Calculated properties

Task: estimate the PBEsol on HSE06 geometries result for an Os substitutional on Ga (Os<sub>Ga</sub>) in monoclinic InGaZnO<sub>4</sub> (P2/m) (Ga and Zn ordered in rows, charge 0, spin 3/2, about Cs symmetry, nucleus: Os with 5 O at 1.95 to 2.22 Å, part of the defect and with the most spin) (remark: transition-metal guests' couplings missed their lab check; the orbital term is left out, and may be large; the isotropic part lacks core polarization).
Answer: ¹⁸⁹Os anisotropic hyperfine parameter b (A<sub>∥</sub> = a + 2b) -28.3 MHz

Q: What does HSE06 on r2SCAN geometries give for an O atom (bonded to 2 Ga and 2 Zn; 3.53 Å from the defect) at interstitial H (charge -1; as a hydroxyl; nearest metals Zn at 2.5 Å, Ga at 2.5 Å, Ga at 2.6 Å, Ga at 2.6 Å and Ga at 2.8 Å) in amorphous Ga-Zn oxide (Ga:Zn = 5:1) (remark: such values missed their lab check; a learned potential made the glass; metals trap two of the electrons)?
A: The ¹⁷O C_Q is 2.03 MHz.

Q: What does rev-vdW-DF2 give for the reaction Ti(N(CH3)2)2Cl2* → Ti(N(CH3)2)2Cl* + Cl* on Al-terminated γ-TiAl(110) precovered with 17.5 Al per nm² (in-plane cell area 1.37 nm²)?
A: The Ti-Cl bond length in the transition state (breaking bond) is 2.96 Å, the modulus of the imaginary harmonic frequency of the transition structure on a rigid slab is 94 cm⁻¹, the q<sub>Bader</sub>(ads) at the TS is -1.50 e and the E<sub>ZPE</sub>(TS) − E<sub>ZPE</sub>(IS) is -0.03 eV.

Q: What does r²SCAN give for a Si dangling bond (backed by three O) with added S near the interface of SiO2 on Si0.75Ge0.25(001) strained to Si (3.6 Å into the a-SiO<sub>2</sub> from interface 2) (remark: one site in one model; the site was built around H, so may be tight; a lower structure may be missing; not checked against measurements)?
A: The dissociation energy for release of a free S atom, defect charge q = 0 in both initial and final states is 3.99 eV, the S binding energy E<sub>b</sub> (free-atom reference, E<sub>F</sub> at the Si<sub>0.75</sub>Ge<sub>0.25</sub> VBM, positive = bound) is 4.17 eV, the sulfur binding energy referenced to the isolated atom (Fermi energy at the center of the Si<sub>0.75</sub>Ge<sub>0.25</sub> bandgap, positive if favorable) is 4.46 eV and the S removal energy referenced to the free atom at E<sub>F</sub> = E<sub>v</sub> + E<sub>g</sub> of Si<sub>0.75</sub>Ge<sub>0.25</sub> (positive if bound) is 4.74 eV.

Task: estimate the r2SCAN+rVV10//rev-vdW-DF2 result for Sc(acac)3 adsorbed on Al/Sc-terminated Al3Sc(111) precovered with 15.3 Al per nm² (2.03 nm² cell, acac: acetylacetonate) (remark: the same calculation in rev-vdW-DF2 missed its lab check on clean surfaces; the surface itself rearranges; an adsorbed state may be short-lived; it binds differently on the clean surface).
Answer: shift in adsorption energy vs. the clean surface (positive if weaker) 1.06 eV

Task: estimate the r²SCAN result for an O atom (bonded to 3 Ga; 2.68 Å from the defect) at interstitial H (charge -1; as H on metal; nearest metals Ga at 1.5 Å, In at 2.2 Å, Ga at 2.7 Å, Ga at 3.1 Å and Ga at 3.2 Å) in a-InGaO (In:Ga = 1:5) (remark: not checked against measurements; a learned potential made the glass; usually not the lowest form at this charge; without the cell's charged background, about 0.2 eV higher per unit of positive charge; with the core hole its sign may differ).
Answer: O 1s binding energy shift without final-state effects, relative to the O average in the defect-free film 0.17 eV and O 1s binding energy shift without final-state effects, relative to the same atom in the absence of the defect -0.07 eV

Task: estimate the r2SCAN-D4/SMD//B3LYP-D4 result for the aqueous cleavage of the Si-Si bond of SiH2-SiH2 in the ring SiH2(SiH2)5 (a cluster model of amorphous silicon) by HF (3 additional explicit H₂O, etchant at 1 mol L⁻¹, associative reaction path) (remark: this method missed its lab check; in ωB97M-V/SMD it lies below a neighboring minimum, so is no barrier from that side).
Answer: relative Gibbs free energy of TS1 (Si-F bond forming and 2 H transfers, 25 °C, separated reactants set to zero) 75.9 kJ mol⁻¹

Q: What does r²SCAN give for Au on Nb's site in ferroelectric LiNbO3 (R3c) (remark: the spin is unsure)?
A: The number of unpaired electrons in the 0 charge state is 0.0, the number of unpaired electrons in the -2 charge state is 0.0, the number of unpaired electrons in the -3 charge state is 1, the number of unpaired electrons in the -4 charge state is 0.0 and the Au site-projected magnetic moment inside the PAW augmentation sphere, defect charge -3 is 0.49 μB.